First-principles data

HSE06 run on rhombohedral hafnium carbide (Hf3C2) (R-3m) finished: theoretical E_gap = 0.00 eV
HSE06 run on NaCl-type SnSe, N_Se, 1/16 substitution (remark: doubtful: it includes the strain energy of another functional's geometry) finished: substitution energy = 2.43 eV
WC run on monoclinic strontium lanthanum silver telluride (SrLaAgTe3) (P21/m) finished: electron effective mass m* = 0.42 m₀
LDA run on trigonal Al4In2N5As (P3m1), neutral V_In (site 1 of 2), 48 atoms/cell (remark: doubtful) finished: M_tot per cell = 0.000 μB, maximum site-projected spin moment = 0.000 μB
HISS run on monoclinic AlGa2AsSe3 (Cm) finished: theoretical maximum bandgap in the neighbourhood of the Fermi energy = 1.707 eV, theoretical E_LUMO − E_HOMO = 1.707 eV
PBEsol run on HgS (Pmmn), (001) surface, 12.4 Å film finished: vacuum work function = 5.14 eV
PBEsol run on monoclinic vanadium tin oxide (V3SnO8) (P2), neutral Vac_O (site 3 of 4), 24 atoms/cell finished: electronic density of states near the Fermi level (within about 0.4 eV) = 0.460 states/eV per atom, spin polarization near the Fermi level = 88.80 %, M_tot per cell = 8 μB, maximum site-projected spin moment = 1.418 μB
PET-OMAD-S (machine-learned potential) run on monoclinic Ti8V4Pd3Au intermetallic (Cm) finished: arithmetic mean of the Voigt and Reuss shear moduli = 74.85 GPa, VRH Young's modulus = 193.4 GPa, max. Γ phonon freq. (computed cell) = 303.1 cm^-1, excess enthalpy over a mechanical mixture of Ama2 Ti2VAu and Ama2 Ti2VPd = 0.635 meV atom⁻¹, VRH Poisson's ratio = 0.292, longitudinal wave velocity of the polycrystalline aggregate = 5.757 km/s
r2SCAN-L run on Al8AsSb7 (P3m1), Sn substituting for Sb (site 2 of 7), 1 in 21 finished: theoretical E_LUMO − E_HOMO = 0.000 eV
PBEsol run on tetragonal MnFe2Ni intermetallic (P4mm), Al_Ni, 1/9 substitution (remark: doubtful) finished: electronic density of states near the Fermi level (within about 0.4 eV) = 1.220 states/eV per atom
HSE06+D3 run on LiYI2Br2 (P2/m) finished: volume per atom = 34.6 Å³ per atom
HSE06 run on monoclinic platinum tin antimonide (Pt2SnSb3) (Pm), neutral V_Pt (next to 5 Sb and 1 Sn), 24 atoms/cell finished: electronic density of states near the Fermi level (within about 0.4 eV) = 0.303 states/eV per atom
r2SCAN run on Rb2PbSnGeSe4 (Cm) finished: volume per atom = 31.4 Å³ per atom
RS-DDH run on m-NbLaO4, vanadium substituting for lanthanum, 1/4 substitution finished: theoretical E_LUMO − E_HOMO = 3.862 eV, M_tot per cell = 2 μB, maximum site-projected spin moment = 1.868 μB
PBEsol run on (100) monoclinic Al6P5Sb surface (C2), 5.9 Å thick film finished: surface energy = 1.01 J/m2
PBEsol run on Mg2Cd4S5Se (Cm), neutral Mg interstitial, 36-atom cell finished: theoretical E_LUMO − E_HOMO = 0.000 eV
AM05 run on cubic Sr4SbTe3 (Pm-3m) finished: electronic density of states near the Fermi level (within about 0.4 eV) = 0.518 states/eV per atom
PBEsol run on Nb7Ru (I4/mmm), neutral Nb vacancy (site 3 of 3), 32-atom cell finished: electronic density of states near the Fermi level (within about 0.4 eV) = 0.943 states/eV per atom
PBEsol run on tetragonal FeIr5In4 intermetallic (P4/mmm) finished: bulk modulus = 207 GPa
r2SCAN+rVV10 run on tetragonal zirconium nickel gallium antimonide (Zr2Ni2GaSb) (I-42d), (110) slab, 8.4 Å thick film finished: surface energy = 2.18 J/m2
r2SCAN run on Heusler AlCo2Ti, Rh_Co, 1/16 substitution (remark: doubtful: the average over energy may be far from the value at the Fermi level itself, and can even change the other way) finished: spin polarization near the Fermi level = 82.83 %
PBEsol run on monoclinic magnesium tin selenide (MgSn4Se5) (C2/m), Bi_Sn (site 2 of 2), 1/12 substitution finished: electronic density of states near the Fermi level (within about 0.4 eV) = 0.189 states/eV per atom
BEEF-vdW run on ZnPS3 (R-3), sheet, 4 layers finished: EA = 4.43 eV
LDA run on NbRu3Si2 (P4/mmm), neutral Ru-on-Si antisite, 24-atom cell, from the pure elements (remark: doubtful: it includes the strain energy of another functional's geometry) finished: defect formation enthalpy ΔH_f = 2.62 eV
vdW-DF2 run on La2Cu3Al (P63/mmc), (10-10) surface, 4.8 Å film (remark: doubtful: it includes the strain energy of another functional's geometry) finished: surface energy = 0.87 J/m2
HSE06 run on YLuO3 (R3c), (11-20) surface, 5.7 Å film finished: theoretical E_gap = 4.81 eV
r2SCAN run on Rb3SF (Pm-3m) finished: bulk modulus = 24 GPa
EV93 run on strontium scandium phosphide (SrScP), (100) surface slab, ~10 Å thick, indexed on the ordered crystal's axes, outermost Sc replaced by Y finished: vacuum work function = 2.68 eV
TM run on CaPt2GaSi (P4/nmm), (100) surface, 4.1 Å film finished: vacuum work function = 3.77 eV
LAK run on triclinic In7PAs6 (P1), Sb_As (site 2 of 6), 1/12 substitution finished: theoretical maximum bandgap in the neighbourhood of the Fermi energy = 0.577 eV, theoretical E_LUMO − E_HOMO = 0.577 eV
HSE06 run on HfIr2Zn (Fm-3m), (110) surface, 11.0 Å film (remark: doubtful: it includes the strain energy of another functional's geometry) finished: surface energy = 2.43 J/m2
PBEsol run on Pt2Pd (I4/mmm), (110) surface, 9.8 Å film finished: surface energy = 2.15 J/m2